Calculated properties

trigonal MgNiGe$_3$As$_4$ (P3m1, No. 156) (no spin) was studied in r²SCAN+rVV10, where its heat of formation equals 0.04 eV/atom.
Mn2Au (I4/mmm) was studied in OFR2, where its heat of formation equals -0.14 eV/atom.
monoclinic RuSbTe$_4$ (P2$_1$/c, No. 14) was studied in r²SCAN+rVV10, where its heat of formation equals -0.08 eV/atom.
monoclinic NbNi$_3$Se$_5$ (C2/m, No. 12) was studied in r²SCAN+rVV10, where its heat of formation equals -0.53 eV/atom.
Within r²SCAN, monoclinic ScZr$_3$N$_5$ (P2$_1$/m, No. 11) is found to have a heat of formation of -1.84 eV/atom.
Within r²SCAN, cubic CsK$_6$NaGe$_6$Si$_2$ (Pa$\bar{3}$, No. 205) is found to have a heat of formation of -0.27 eV/atom.
Within r²SCAN+rVV10, monoclinic MgC (P2$_1$/m, No. 11) is found to have a heat of formation of 0.05 eV/atom.
Within r²SCAN, monoclinic Mn$_4$Si$_3$ (P2/m, No. 10) is found to have a heat of formation of -0.34 eV/atom.
Within r²SCAN, tetragonal TiCr$_2$Ir$_3$ (I4$_1$/amd, No. 141) is found to have a heat of formation of -0.40 eV/atom.
Within r²SCAN, Fe3Al2 (I41/amd) is found to have a heat of formation of -0.18 eV/atom.
Within r²SCAN+U+rVV10, rhombohedral NiNbF$_8$ (R3, No. 146) is found to have a heat of formation of -2.70 eV/atom.
monoclinic NiPd$_2$O$_3$ (C2/c, No. 15) was studied in r²SCAN+U, where its heat of formation equals -0.81 eV/atom.
Within r²SCAN, ScFe4B (P6/mmm) is found to have a heat of formation of -0.18 eV/atom.
Within r²SCAN, hexagonal TaPt$_2$B (P6$_2$22, No. 180) is found to have a heat of formation of -0.28 eV/atom.
Within r²SCAN, monoclinic Cs$_5$KAsI$_3$ (P2$_1$/c, No. 14) is found to have a heat of formation of -1.22 eV/atom.
trigonal Cu$_3$Ga$_2$Sb$_3$ (P3, No. 143) was studied in r²SCAN+rVV10, where its heat of formation equals 0.15 eV/atom.
monoclinic Mg$_2$VSe$_4$F (C2/m, No. 12) was studied in r²SCAN+rVV10, where its heat of formation equals -1.49 eV/atom.
monoclinic VOF (P2$_1$/c, No. 14) was studied in r²SCAN+U, where its heat of formation equals -2.83 eV/atom.
Within r²SCAN, cubic Th$_4$CoC$_3$ (Pm$\bar{3}$m, No. 221) is found to have a heat of formation of -0.25 eV/atom.
RuIr2O7 (P21/c) was studied in r²SCAN+rVV10, where its heat of formation equals -0.95 eV/atom.
tetragonal Fe$_2$PtH (I4mm, No. 107) was studied in r²SCAN, where its heat of formation equals -0.09 eV/atom.
rhombohedral Sn$_3$GeS$_4$ (R3, No. 146) was studied in r²SCAN+rVV10, where its heat of formation equals -0.41 eV/atom.
rhombohedral ZrTaV$_2$Se$_6$ (R$\bar{3}$, No. 148) was studied in r²SCAN+rVV10, where its heat of formation equals -1.09 eV/atom.
orthorhombic Gd$_3$O$_4$ (Pnma, No. 62) was studied in r²SCAN+rVV10, where its heat of formation equals -3.56 eV/atom.
Within r²SCAN, Sc2NbO5 (C2/m) is found to have a heat of formation of -3.39 eV/atom.
tetragonal K$_2$CaZr(C$_2$O$_4$)$_4$·8H$_2$O (I$\bar{4}$, No. 82) was studied in r²SCAN, where its heat of formation equals -1.45 eV/atom.
Within r²SCAN+U, Fe21Ga7O40 (C2) is found to have a heat of formation of -1.77 eV/atom.
Within r²SCAN, orthorhombic Fe$_2$Se$_3$ (Cmc2$_1$, No. 36) is found to have a heat of formation of -0.30 eV/atom.
Within HSE06+D3, MgGe(OH)6 (R-3) is found to have a heat of formation of -1.53 eV/atom.
Ba3Ca2O5 (P-3m1) was studied in r²SCAN, where its heat of formation equals -2.83 eV/atom.
orthorhombic Ti$_3$Mo (Immm, No. 71) was studied in PBEsol, where its heat of formation equals -0.06 eV/atom.
Sn5Si (P-1) was studied in r²SCAN, where its heat of formation equals 0.06 eV/atom.